Computed values

| compound | space group | system | functional | formation energy [eV per atom] | experiment |
|---|---|---|---|---|---|
| La5Mg4Al | R-3m | - | DFT (r2SCAN) | -0.18 | - |
| MnGeO4 | I41md | - | r2SCAN+U | -1.88 | - |
| Co2I3Cl | P42nm | - | r2SCAN+rVV10 | -0.43 | - |
| Na5Bi3O10 | C2/m | - | DFT (r2SCAN) | -1.33 | - |
| Bi2CuO4 (copper bismuth oxide) | C2/c | - | r2SCAN+rVV10 | -1.17 | - |
| Na2CuSbS4 | I-42m | - | DFT (r2SCAN) | -0.66 | - |
| GdAlWO6 | Pc | - | r2SCAN+U | -2.97 | - |
| PdSi2Se5 | Cm | - | optB86b-vdW | -0.36 | - |
| Sm2NiIrO6 | P21/c | - | hybrid DFT (HSE06) | -2.35 | - |
| Ni2(BO3)(CO3) | P-1 | - | DFT (r2SCAN) | -1.58 | - |
| RaCeO3 | Imma | - | DFT (r2SCAN) | -3.37 | - |
| MnNbBr4Cl2 | C2 | - | r2SCAN+U+rVV10 | -1.24 | - |
| BaPdPb6 | I4/m | - | DFT (r2SCAN) | -0.29 | - |
| CsWCl4 | Cmcm | - | r2SCAN+U | -1.42 | - |
| vacancy-ordered double perovskite cesium hexachlorostannate | - | - | r2SCAN+rVV10 | -1.88 | - |
| Ti5Se4S2Cl8 | P3 | - | r2SCAN+rVV10 | -1.62 | - |
| CaZrSe2 | P63/mmc | - | hybrid DFT (HSE06) | -1.73 | - |
| PbVOF5 | I4 | - | DFT-PBE | -2.57 | - |
| Ba2SrMoO6 | Fm-3m | - | DFT (r2SCAN) | -2.85 | - |
| ordered TaTe0.5Se1.5 | P63mc | - | optB86b-vdW | -0.68 | - |
| Tl4SnTe3 | R-3m | - | r2SCAN+rVV10 | -0.30 | - |
| PbVO3 | P4/nmm | - | DFT (r2SCAN) | -1.99 | - |
| AuO(IO3) | P21/m | no spin | DFT-PBE | -0.17 | - |
| CrSi2 (chromium disilicide) | Fddd | - | DFT (r2SCAN) | -0.20 | CrSi2 (hexagonal, P6222): formation enthalpy = -100.5 kJ/mol (298 K) |